According to HSE06 on r2SCAN+rVV10 geometries, lanthanum-doped ZrO$_{2}$, monoclinic P21/c polymorph, 12.5% cation-site substitution, 3.12% of O sites vacant as compensation (cell and ions relaxed to zero stress, single Zr$_{28}$La$_{4}$O$_{62}$ SQS cell) (remark: not checked against measurements) has a calculated bandgap energy (counting any defect levels) of 5.11 eV. At the LDA level, Lu-doped polar orthorhombic ZrO$_{2}$ (Pca2₁) with Lu on 6.25% of cation sites and charge-compensating vacancies on 1.56% of O sites ((111) film, 0% biaxial strain, one Zr$_{30}$Lu$_{2}$O$_{63}$ SQS) (remark: not checked against measurements) shows a calculated bandgap energy (counting any defect levels) of 3.31 eV. According to r2SCAN+rVV10, perovskite SrTiO3 ((111) film at +0.5% biaxial strain, space group Cc) (remark: not checked against measurements; its symmetry isn't settled) has a calculated bandgap energy of 2.40 eV. At the PBEsol level, anatase TiO$_{2}$ co-doped with 2 La on Ti and 2 F on O sites per 8 formula units (space group P$\bar{1}$, lowest-energy configuration sampled, fully relaxed at zero pressure) (remark: not checked against measurements; the anatase cell is partly reconstructed) shows a calculated bandgap energy of 2.45 eV. At the HSE06 on r2SCAN+rVV10 geometries level, polar orthorhombic (Pca21) HfO2 with uncompensated vacancies on 6.25% of the O sites (stress-free, Hf32O60 cell, uniform polarization reversal with oxygen crossing the cation planes, through Pbcm) shows a calculated bandgap energy (at the transition state) of 2.25 eV. At the HSE06 on r2SCAN+rVV10 geometries level, Ba-substituted perovskite SrTiO$_{3}$ (4 Ba on Sr sites per 8 formula units) (one quasi-random cell, (001) film at -1% biaxial strain, space group P42mc) (remark: not checked against measurements; for one orientation of the dopants) shows a calculated bandgap energy of 3.38 eV. At the HSE06 on r2SCAN+rVV10 geometries level, α-PbO$_{2}$-structured TiO$_{2}$ with 1 Ti replaced by Mg and 2 O replaced by F in a cell of 8 formula units (energetically preferred among sampled configurations, mechanically free, C2 structure) (remark: not checked against measurements; the α-PbO2-type cell's phonons weren't tested) shows a calculated bandgap energy of 4.32 eV. According to HSE06 on r2SCAN+rVV10 geometries, perovskite SrTiO3 with 1 La for Sr and 1 Sc for Ti in 8 formula units (one quasi-random cell, stress-free, space group R3) (remark: not checked against measurements) has a calculated bandgap energy of 3.72 eV. According to HSE06 on r2SCAN+rVV10 geometries, wurtzite GaN:O with 6.25% anion-site substitution and 2.08% of cation sites vacant for charge compensation (σ = 0, Ga$_{47}$N$_{45}$O$_{3}$ cell, lowest unconstrained +P → −P path found for 48 f.u.) has a calculated bandgap energy (at the transition state) of 2.81 eV. At the HSE06 on r2SCAN+rVV10 geometries level, wurtzite GaN with In on 16.7% of the cation sites ((0001) film at +1% biaxial strain, one quasi-random Ga40In8N48 cell) (remark: this method missed its lab check) shows a calculated bandgap energy (counting any defect levels) of 2.56 eV. At the HSE06 on r2SCAN+rVV10 geometries level, polar orthorhombic HfO$_{2}$ containing Si on 6.25% of cation sites and uncompensated V_O on 1.56% of O sites (fully relaxed, one Hf$_{30}$Si$_{2}$O$_{63}$ SQS, uniform switching through the tetragonal P4_2/nmc structure) (remark: the tetragonal structure is distorted) shows a calculated bandgap energy (at the transition state) of 2.63 eV. At the HSE06 on r2SCAN+rVV10 geometries level, zinc blende GaN with Lu on 50% of the cation sites (stress-free, one quasi-random Ga24Lu24N48 cell) (remark: this method missed its lab check) shows a calculated bandgap energy (counting any defect levels) of 3.09 eV.